DFT results

At the r²SCAN level, a-Al–La–Si–O (27.3 at.% Al, 10.3 at.% La, 2 at.% Si and 60.4 at.% O) (remark: a learned potential made the glass) shows a static relative permittivity of 13.355.
According to r²SCAN, amorphous Si50P20Ti16B14 oxide (remark: a learned potential made the glass) has a static relative permittivity of 5.336.